Computed values

At the DFT (r2SCAN) level, InAg₇O₄ (R-3m) shows an electron effective mass of 0.31 mₑ.